Simulation summary

Zr2GeSiS2 in P-4m2, neutral Ge vacancy, 24-atom cell, from the pure elements / WC (remark: doubtful: it includes the strain energy of another functional's geometry) / defect formation enthalpy ΔH_f 2.04 eV
Mg₃CdS₄ in Pm3̄m, neutral point defect Liᵢ, 32-atom cell, from the pure elements / r2SCAN (remark: doubtful: it includes the strain energy of another functional's geometry) / defect formation enthalpy ΔH_f 0.71 eV
GeHf₅N₈ in Pm, neutral point defect V_N (site 4 of 8), 28-atom cell, from the pure elements / PBE (remark: doubtful: it includes the strain energy of another functional's geometry) / defect formation enthalpy ΔH_f 0.79 eV
BaPd₂SbBi in Pmm2, neutral point defect Biᵢ, 30-atom cell, from the pure elements / PBE / defect formation enthalpy ΔH_f 1.95 eV
ZrTi₃N₄ in Pm3̄m, neutral point defect V_Ti, 32-atom cell, from the pure elements / PBEsol / defect formation enthalpy ΔH_f 3.57 eV
In₃AsSb₂ in Cm, neutral point defect As_Sb, under +2.25% of biaxial strain in the (001) plane, 30-atom cell, from the pure elements / r2SCAN / defect formation enthalpy ΔH_f -0.17 eV
MgAg₂Cd in Fm3̄m, neutral point defect Cd_Mg, 32-atom cell, from the pure elements / r2SCAN / defect formation enthalpy ΔH_f 0.42 eV
Cu2ZnSnS4 in I-42m, neutral Cu-on-Sn antisite, 32-atom cell, from the pure elements / MACE-MPA-0+D3(BJ) (machine-learned potential) / defect formation enthalpy ΔH_f 1.35 eV
Mg in R-3m, neutral Mg vacancy (site 2 of 2), 27-atom cell, from the pure elements / EAM (force field) / defect formation enthalpy ΔH_f 0.92 eV
TaNbC in P3m1, neutral point defect V_Nb, 27-atom cell, from the pure elements / PET-MAD-S 1.6 (machine-learned potential) / defect formation enthalpy ΔH_f 4.58 eV
CoNi₂S₄ in I4₁/amd, neutral point defect Cᵢ, 28-atom cell, from the pure elements / MACE-MPA-0 (machine-learned potential) / defect formation enthalpy ΔH_f 2.69 eV
In₄Te₃ in R3̄m, neutral point defect Nᵢ, 28-atom cell, Te-rich / PBE (remark: doubtful: it includes the strain energy of another functional's geometry) / defect formation enthalpy ΔH_f 1.49 eV
Zr₂N in P4₂/mnm, neutral point defect V_N, 24-atom cell, Zr-rich / PBE (remark: doubtful: it includes the strain energy of another functional's geometry) / defect formation enthalpy ΔH_f 0.33 eV
Sc₂InAl₃N₆ in Cm, neutral point defect In_Al (site 2 of 3), 36-atom cell, from the pure elements / PBEsol / defect formation enthalpy ΔH_f 3.49 eV
AlN, neutral point defect V_N, 36-atom cell, Al-rich / SevenNet-l3i5+D3(BJ) (machine-learned potential) / defect formation enthalpy ΔH_f 3.41 eV
Ba4Zr3SnO12 in P4/mmm, neutral Zr vacancy (site 1 of 2), 40-atom cell, from the pure elements / MACE-MPA-0 (machine-learned potential) / defect formation enthalpy ΔH_f 15.05 eV
BiSbSeTe₂ in P1, neutral point defect Teᵢ, 30-atom cell, from the pure elements / PBE+D3(BJ) / defect formation enthalpy ΔH_f 1.47 eV
tetragonal ZrOS in P4/nmm, neutral Li interstitial, 24-atom cell, from the pure elements / SevenNet-l3i5 (machine-learned potential) / defect formation enthalpy ΔH_f 1.01 eV
Al₅InGa₂P₆As₂ in P1, neutral point defect Cuᵢ, 32-atom cell, from the pure elements / r2SCAN+rVV10 (remark: doubtful: it includes the strain energy of another functional's geometry) / defect formation enthalpy ΔH_f 2.04 eV
InAlN₂ in P3m1, neutral point defect Al_In, 36-atom cell, from the pure elements / PET-OMat-S (machine-learned potential) / defect formation enthalpy ΔH_f -3.24 eV
HPbOBr in Pnma, neutral Pb-on-Br antisite, 32-atom cell, from the pure elements / PET-OMat-S (machine-learned potential) / defect formation enthalpy ΔH_f 4.14 eV
CdZn₃SeSTe₂ in Cm, neutral point defect Se_Cd, 32-atom cell, from the pure elements / PBE / defect formation enthalpy ΔH_f 2.13 eV
MoRe in R-3m, neutral Mo vacancy, 32-atom cell, Mo-rich / PET-OMAD-S (machine-learned potential) / defect formation enthalpy ΔH_f 2.56 eV
Pt2Pd in P-3m1, neutral Pt-on-Pd antisite, 27-atom cell, Pd-rich / MACE-MPA-0 (machine-learned potential) / defect formation enthalpy ΔH_f 0.06 eV